We ran r2SCAN meta-GGA on HfZrIr4Zn2 in P4/mmm, no. 123 and found that its ħω_p (intraband, unscreened) is 2.25 eV, its lowest plasmon energy is 15.01 eV, its plasmonic FOM (−Re ε/Im ε) at 633 nm is 0.33, its solar absorptance of an opaque sample is 43 %, its T_lum (film thickness 10 nm) is 31 % and its bandwidth of hyperbolic dispersion is 0.00 eV.

When Sr4Zn3Al in Pmm2, no. 25 is calculated with r2SCAN meta-GGA, the E_f is -0.20 eV/atom.

We ran r2SCAN meta-GGA on Nb2Ni2GeSi in Pmc2_1, no. 26 and found that its second-order elastic constant C11 is 306 GPa, its second-order elastic constant C12 is 180 GPa, its second-order elastic constant C13 is 167 GPa, its second-order elastic constant C22 is 333 GPa, its second-order elastic constant C23 is 118 GPa and its second-order elastic constant C33 is 343 GPa.

We ran r2SCAN meta-GGA on FeNiPt in Cc, no. 9 and found that its Fe 3d projected DOS at the Fermi level (states/eV per Fe atom) is 0.59, its Ni 3d projected DOS at the Fermi level (states/eV per Ni atom) is 0.77 and its Pt 5d projected DOS at the Fermi level (states/eV per Pt atom) is 0.32.

When Na2SrMnBr8 in P2/m is calculated with r2SCAN+U+rVV10, the Mn 3d orbital occupancy per atom is 5.1, the occupied Mn 3d band center relative to the valence band maximum is -4.32 eV, the Br 4p orbital occupancy per atom is 5.5 and the occupied Br 4p band center relative to the valence band maximum is -1.71 eV.

When EuHgSnS4 in Ama2 is calculated with r2SCAN+rVV10, the average volume of europium atoms by Bader partitioning is 20.5 Å³, the average volume of mercury atoms by Bader partitioning is 23.3 Å³, the average volume of tin atoms by Bader partitioning is 17.2 Å³ and the average volume of sulfur atoms by Bader partitioning is 28.1 Å³.

We ran r2SCAN meta-GGA on MgCu2-type SrAl2 in Fd-3m, no. 227 (remark: metallic, and in good metals electrons carry most of the heat) and found that its Wiedemann–Franz estimate of κe at T = 300 K is 42 W m-1 K-1, its ratio of bulk to shear moduli (K/G) is 1.28, its speed of sound (longitudinal) is 5.63 km/s, its transverse elastic wave velocity vt is 3.48 km/s, its mean sound speed is 3.84 km/s, its Debye temperature TD is 399 K and its minimum lattice contribution to the thermal conductivity is 0.85 W m-1 K-1.

We ran r2SCAN+U on Ni2InSnO6 in R3, no. 146 and found that its Sn 5s orbital occupancy per atom is 0.7, its occupied Sn 5s band center relative to the Fermi level is -6.93 eV, its Sn 5p orbital occupancy per atom is 0.9, its occupied Sn 5p band center relative to the Fermi level is -4.59 eV, its O 2p orbital occupancy per atom is 5.0 and its occupied O 2p band center relative to the Fermi level is -3.26 eV.

When Ba6Pt2Ag in R3, no. 146 is calculated with r2SCAN meta-GGA, the Ba 5p orbital occupancy per atom is 6.0, the occupied Ba 5p band center relative to the Fermi level is -14.32 eV, the Pt 5d orbital occupancy per atom is 9.5, the occupied Pt 5d band center relative to the Fermi level is -2.93 eV, the Ag 4d orbital occupancy per atom is 9.9 and the occupied Ag 4d band center relative to the Fermi level is -5.06 eV.

When Ag(O2)F in Cmcm, no. 63 is calculated with r2SCAN+rVV10, the second-order elastic constant C44 is 8.6 GPa, the second-order elastic constant C55 is 4.8 GPa and the second-order elastic constant C66 is 3.9 GPa.

When Ca4AsS2Cl in I4/mmm, no. 139 is calculated with r2SCAN meta-GGA, the energy offset between the first and second valence bands is 0.00 eV.

When CaIr in P6_3/mmc, no. 194 is calculated with r2SCAN meta-GGA, the bare plasma frequency ωpl is 5.83 eV, the root mean square (RMS) electron velocity on the Fermi surface is 10.9 ×10⁵ m/s, the λ × ρ0 is 16.4 ×10⁻¹⁶ Ω m², the lowest Drude plasma frequency is 1.90 eV, the maximum plasma frequency is 9.74 eV and the resistivity × MFP along the best axis is 6.14 ×10⁻¹⁶ Ω m².

When Mg4Pd7Pt in P-1, no. 2 is calculated with r2SCAN meta-GGA, the bare plasma frequency ωpl is 4.98 eV, the root mean square (RMS) electron velocity on the Fermi surface is 6.03 ×10⁵ m/s, the λ × ρ0 is 12.6 ×10⁻¹⁶ Ω m², the lowest Drude plasma frequency is 4.37 eV, the maximum plasma frequency is 5.46 eV and the resistivity × MFP along the best axis is 10.8 ×10⁻¹⁶ Ω m².

We ran r2SCAN meta-GGA on La5GeSi2 in I4/mcm, no. 140 (remark: metallic, and in good metals electrons carry most of the heat) and found that its ratio of bulk to shear moduli (K/G) is 1.88, its speed of sound (longitudinal) is 3.90 km/s, its transverse elastic wave velocity vt is 2.17 km/s, its mean sound speed is 2.42 km/s, its Debye temperature TD is 236 K and its minimum lattice contribution to the thermal conductivity is 0.49 W m-1 K-1.

We ran r2SCAN meta-GGA on InGa3Al in C2/m, no. 12 and found that its Ga 4p orbital occupancy per atom is 2.0, its occupied Ga 4p band center relative to the Fermi level is -3.89 eV, its Al 3p orbital occupancy per atom is 2.0 and its occupied Al 3p band center relative to the Fermi level is -4.20 eV.

When Ta2V2Mo3 in C2/m, no. 12 is calculated with r2SCAN meta-GGA, the E_f is -0.09 eV/atom.